DFT results

Measurements on CuFeO2 (delafossite, R-3m) find a density of 5.41 g/cm³. With r2SCAN+U, we obtain for trigonal CuFeO2 [P3m1] a density of 5.25 g/cm³. With r2SCAN+rVV10, we obtain for triclinic HfTaMoSe6 [P-1] a density of 7.44 g/cm³, an energy above competing phases of 60 meV/atom, a cohesive energy of 5.16 eV/atom and a states at Fermi level of 0.15 per eV per atom. With r2SCAN, we obtain for monoclinic Sr4Ni3C5 [C2/m] (no spin) a density of 4.59 g/cm³, a cohesive energy of 5.12 eV/atom and a states at Fermi level of 0.206 per eV per atom. With r2SCAN+rVV10, we obtain for Ga2O2(SeO3) [P-1] a density of 4.93 g/cm³, an energy above competing phases of 37 meV/atom and a cohesive energy of 4.47 eV/atom. Calculations on YPt7Al4 [Immm] (no spin) with r2SCAN yield a density of 14.09 g/cm³, a cohesive energy of 5.94 eV/atom and a states at Fermi level of 0.323 per eV per atom. Calculations on orthorhombic Sr3Y2P4 [Pmc2_1] with r2SCAN yield a density of 3.84 g/cm³, an energy above competing phases of 44 meV/atom, a cohesive energy of 4.51 eV/atom and a states at Fermi level of 0.05 per eV per atom. Calculations on tetragonal Mg2Nb3W5 [P4/nmm] with r2SCAN yield a density of 11.64 g/cm³, an energy above competing phases of 23 meV/atom and a states at Fermi level of 0.43 per eV per atom. Calculations on rhombohedral Hf4N3 [R3m] with r2SCAN yield a density of 13.55 g/cm³, an energy above competing phases of 53 meV/atom, a cohesive energy of 7.33 eV/atom and a states at Fermi level of 0.38 per eV per atom. With r2SCAN+U+rVV10, we obtain for orthorhombic CdMnGeO4 [Imma] a density of 5.99 g/cm³ and an energy above competing phases of 23 meV/atom. Calculations on monoclinic YCoMnO5 [C2/c] with r2SCAN+U yield a density of 5.16 g/cm³ and an energy above competing phases of 123 meV/atom. Calculations on triclinic BaLa2Ga2As4 [P-1] with r2SCAN yield a density of 5.65 g/cm³ and a cohesive energy of 4.24 eV/atom. Calculations on Sc2WCoOs4B2 [P2/m] with r2SCAN yield a density of 13.92 g/cm³, an energy above competing phases of 51 meV/atom, a cohesive energy of 7.00 eV/atom and a states at Fermi level of 0.41 per eV per atom. With PBEsol, we obtain for monoclinic Nb2PdSn2 [C2/m] a density of 9.10 g/cm³ and a states at Fermi level of 0.60 per eV per atom. Calculations on Ti(CO3)2 [P21/c] with r2SCAN+rVV10 yield a density of 2.92 g/cm³, an energy above competing phases of 28 meV/atom and a cohesive energy of 6.18 eV/atom. With r2SCAN, we obtain for triclinic SrCuAsF7 [P-1] a density of 4.12 g/cm³, an energy above competing phases of 46 meV/atom and a cohesive energy of 4.17 eV/atom. With r2SCAN+rVV10, we obtain for monoclinic CuPtS2 [P2_1] a density of 7.73 g/cm³, an energy above competing phases of 56 meV/atom and a cohesive energy of 4.45 eV/atom. With r2SCAN+rVV10, we obtain for Hf2TeO6 [P21/c] a density of 8.58 g/cm³, an energy above competing phases of 27 meV/atom and a cohesive energy of 6.59 eV/atom. With r2SCAN+rVV10, we obtain for monoclinic Au2RuO6 [P2_1/c] a density of 9.18 g/cm³, an energy above competing phases of 69 meV/atom, a cohesive energy of 3.94 eV/atom and a states at Fermi level of 0.36 per eV per atom. Calculations on monoclinic La2AlSe5 [Pm] (no spin) with r2SCAN+rVV10 yield a density of 5.56 g/cm³ and a cohesive energy of 4.99 eV/atom. With r2SCAN, we obtain for orthorhombic PdAgGa2 [Pmc2_1] a density of 8.88 g/cm³, an energy above competing phases of 40 meV/atom, a cohesive energy of 3.47 eV/atom and a states at Fermi level of 0.26 per eV per atom. With r2SCAN+rVV10, we obtain for orthorhombic Pd2Au2MoTe5 [Cmcm] a density of 9.75 g/cm³, an energy above competing phases of 202 meV/atom, a cohesive energy of 3.57 eV/atom and a states at Fermi level of 0.48 per eV per atom. With r2SCAN, we obtain for tetragonal TaOs2 [I4_1/amd] a density of 20.32 g/cm³, an energy above competing phases of 37 meV/atom, a cohesive energy of 8.29 eV/atom and a states at Fermi level of 0.68 per eV per atom. With r2SCAN+rVV10, we obtain for HfFe3Ag2As4 [P4mm] a density of 8.79 g/cm³, an energy above competing phases of 93 meV/atom, a cohesive energy of 4.23 eV/atom and a states at Fermi level of 0.41 per eV per atom. Calculations on trigonal AlC [P3m1] with r2SCAN+rVV10 yield a density of 2.79 g/cm³, an energy above competing phases of 188 meV/atom, a cohesive energy of 5.74 eV/atom and a states at Fermi level of 0.15 per eV per atom.